Calculated properties

- monoclinic HfO2 in P21/c, C on O's site, charge +4, at a 3-fold site of O, C1 symmetry, atom: the defect's C, with 2 O and 2 Hf as neighbours: DFT-r2SCAN on-site force constant (stiffest axis, with all other atoms held) 51.6 eV/Å², on-site force constant (middle axis, with all other atoms held) 43.2 eV/Å², on-site force constant (softest axis, with all other atoms held) 11.9 eV/Å²
- AlN (aluminum nitride), H–Li defect pair (H_{i}–Li_{Al}), charge 0, Cs but nearly C3v symmetry, atom: the defect's Li, with 1 H, 4 N and 3 Al as neighbours: DFT-r2SCAN on-site force constant (stiffest axis, with all other atoms held) 8.90 eV/Å², on-site force constant (middle axis, with all other atoms held) 5.62 eV/Å², on-site force constant (softest axis, with all other atoms held) 4.45 eV/Å²
- Si (silicon), C–Al defect pair (C_{i}–Al_{Si}), charge 0, C2v symmetry, atom: the defect's Al, with 1 C and 4 Si as neighbours: DFT-r2SCAN on-site force constant (stiffest axis, with all other atoms held) 20.7 eV/Å², on-site force constant (middle axis, with all other atoms held) 16.3 eV/Å², on-site force constant (softest axis, with all other atoms held) 1.99 eV/Å²
- InGaZnO4 (IGZO) in P2/m, no. 10, Si–N defect pair (SiGa–NO), Ga and Zn ordered in rows, charge 0, C1 symmetry, atom: the defect's N, with 1 Si, 1 Ga and 2 Zn as neighbours: DFT-r2SCAN on-site force constant (stiffest axis, with all other atoms held) 33.5 eV/Å², on-site force constant (middle axis, with all other atoms held) 17.6 eV/Å², on-site force constant (softest axis, with all other atoms held) 10.4 eV/Å²
- 4H-silicon carbide, O–As defect pair (O_{i}–As_{Si}), 4H polytype, charge +1, C1 symmetry, atom: the defect's O, with 1 C and 2 Si as neighbours: DFT-r2SCAN on-site force constant (stiffest axis, with all other atoms held) 68.2 eV/Å², on-site force constant (middle axis, with all other atoms held) 14.0 eV/Å², on-site force constant (softest axis, with all other atoms held) 3.74 eV/Å²
- sapphire (aluminum oxide), Zr–C defect pair (ZrAl–CAl), charge +2, C3 symmetry, atom: the defect's C, with 3 O as neighbours: DFT-r2SCAN on-site force constant (stiffest axis, with all other atoms held) 67.4 eV/Å², on-site force constant (middle axis, with all other atoms held) 67.1 eV/Å², on-site force constant (softest axis, with all other atoms held) 23.9 eV/Å²
- diamond (carbon), H–vacancy defect pair (H_{i}–V_{C}), charge -1, C3v symmetry, atom: the defect's H, with 1 C as neighbours: DFT-r2SCAN on-site force constant (stiffest axis, with all other atoms held) 32.6 eV/Å², on-site force constant (middle axis, with all other atoms held) 6.10 eV/Å², on-site force constant (softest axis, with all other atoms held) 5.98 eV/Å², harmonic zero-point energy with H less that with D 98 meV
- beta-Si3N4 in P63/m, O on N's site next to a vacancy of Si, charge -3, Cs symmetry, atom: the defect's O, with 2 Si as neighbours: DFT-r2SCAN (remark: further local modes may be missing) on-site force constant (stiffest axis, with all other atoms held) 50.4 eV/Å², on-site force constant (middle axis, with all other atoms held) 16.0 eV/Å², on-site force constant (softest axis, with all other atoms held) 6.98 eV/Å²
- sinoite (disilicon dinitride oxide), substitutional C on the N site (CN), charge +1, C1 symmetry, atom: the defect's C, with 3 Si as neighbours: DFT-r2SCAN on-site force constant (stiffest axis, with all other atoms held) 33.1 eV/Å², on-site force constant (middle axis, with all other atoms held) 31.5 eV/Å², on-site force constant (softest axis, with all other atoms held) 9.73 eV/Å²
- HfSiO4 in I41/amd, F on O's site next to Si on Hf's site, charge -1, C1 symmetry, atom: the defect's F, with 1 Si and 1 Hf as neighbours: DFT-r2SCAN on-site force constant (stiffest axis, with all other atoms held) 32.7 eV/Å², on-site force constant (middle axis, with all other atoms held) 6.76 eV/Å², on-site force constant (softest axis, with all other atoms held) 3.06 eV/Å²
- α-quartz silica in P3221, no. 154, N–C defect pair (NO–CO), charge 0, C1 symmetry, atom: the defect's C, with 1 N and 2 Si as neighbours: DFT-r2SCAN on-site force constant (stiffest axis, with all other atoms held) 37.2 eV/Å², on-site force constant (middle axis, with all other atoms held) 29.2 eV/Å², on-site force constant (softest axis, with all other atoms held) 7.94 eV/Å²
- BN (boron nitride) in F-43m, no. 216, H–C defect pair (H_{i}–C_{B}), charge +1, C3v symmetry, atom: the defect's C, with 1 H and 3 N as neighbours: DFT-r2SCAN on-site force constant (stiffest axis, with all other atoms held) 44.0 eV/Å², on-site force constant (middle axis, with all other atoms held) 43.9 eV/Å², on-site force constant (softest axis, with all other atoms held) 26.3 eV/Å²
- α-beryllium oxide, H interstitial defect (H_{i}), charge -1, C3v symmetry, atom: the defect's H, with 3 Be as neighbours: DFT-r2SCAN on-site force constant (stiffest axis, with all other atoms held) 15.4 eV/Å², on-site force constant (middle axis, with all other atoms held) 15.4 eV/Å², on-site force constant (softest axis, with all other atoms held) 10.1 eV/Å², harmonic zero-point energy with H less that with D 103 meV
- anatase titanium dioxide in I41/amd, no. 141, Y–N defect pair (YTi–NO), charge +1, C1 symmetry, atom: the defect's N, with 1 O, 2 Ti and 1 Y as neighbours: DFT-r2SCAN on-site force constant (stiffest axis, with all other atoms held) 37.8 eV/Å², on-site force constant (middle axis, with all other atoms held) 20.5 eV/Å², on-site force constant (softest axis, with all other atoms held) 3.32 eV/Å²
- zinc-blende Si0.5Ge0.5, H–Ga defect pair (H_{i}–Ga_{Si}), an ordered alloy, charge 0, Cs symmetry, atom: the defect's H, with 1 Ge and 1 Ga as neighbours: DFT-r2SCAN on-site force constant (stiffest axis, with all other atoms held) 17.5 eV/Å², on-site force constant (middle axis, with all other atoms held) 0.40 eV/Å², harmonic zero-point energy with H less that with D 48 meV
- MgO (magnesium oxide), H–H defect pair (H_{i}–H_{i}), charge 0, C3v symmetry, atom: one of the defect's two H, with 1 H and 4 Mg as neighbours: DFT-r2SCAN (remark: the structure may be metastable in r2SCAN; the structure changed as it relaxed) on-site force constant (stiffest axis, with all other atoms held) 31.2 eV/Å², on-site force constant (middle axis, with all other atoms held) 5.63 eV/Å², on-site force constant (softest axis, with all other atoms held) 5.54 eV/Å², harmonic zero-point energy with H less that with D 89 meV
- β-Ga2O3 in C2/m, C on O's site next to N on O's site, charge -1, at a 3-fold site of O, C1 but nearly Cs symmetry, atom: the defect's N, with 1 C and 3 Ga as neighbours: DFT-r2SCAN on-site force constant (stiffest axis, with all other atoms held) 24.3 eV/Å², on-site force constant (middle axis, with all other atoms held) 23.6 eV/Å², on-site force constant (softest axis, with all other atoms held) 20.4 eV/Å²
- ZnO (zinc oxide), H–Cu defect pair (H_{i}–Cu_{Zn}), charge +1, Cs symmetry, atom: the defect's H, with 1 O and 1 Cu as neighbours: DFT-r2SCAN on-site force constant (stiffest axis, with all other atoms held) 44.0 eV/Å², on-site force constant (middle axis, with all other atoms held) 1.58 eV/Å², on-site force constant (softest axis, with all other atoms held) 1.48 eV/Å², harmonic zero-point energy with H less that with D 83 meV
- cubic indium(III) oxide, O–Hf defect pair (O_{i}–Hf_{In}), charge +1, C1 symmetry, atom: the defect's O, with 1 O, 1 Hf and 1 In as neighbours: DFT-r2SCAN on-site force constant (stiffest axis, with all other atoms held) 30.1 eV/Å², on-site force constant (middle axis, with all other atoms held) 16.3 eV/Å², on-site force constant (softest axis, with all other atoms held) 3.60 eV/Å²
- wurtzite GaN in P63mc, P on Ga's site, charge +2, C3v symmetry, atom: the defect's P, with 4 N as neighbours: DFT-r2SCAN on-site force constant (stiffest axis, with all other atoms held) 37.2 eV/Å², on-site force constant (middle axis, with all other atoms held) 36.8 eV/Å², on-site force constant (softest axis, with all other atoms held) 35.7 eV/Å²
- zinc-blende InP in F-43m, Be on In's site next to interstitial H, charge 0, C3v symmetry, atom: the defect's H, with 1 P as neighbours: DFT-r2SCAN (remark: further local modes may be missing) on-site force constant (stiffest axis, with all other atoms held) 19.5 eV/Å², on-site force constant (middle axis, with all other atoms held) 0.88 eV/Å², on-site force constant (softest axis, with all other atoms held) 0.87 eV/Å², harmonic zero-point energy with H less that with D 58 meV
- baddeleyite (zirconium dioxide), O interstitial (O_{i}), charge +2, C1 symmetry, atom: the defect's O, with 2 O and 2 Zr as neighbours: DFT-r2SCAN on-site force constant (stiffest axis, with all other atoms held) 24.3 eV/Å², on-site force constant (middle axis, with all other atoms held) 14.8 eV/Å², on-site force constant (softest axis, with all other atoms held) 6.90 eV/Å²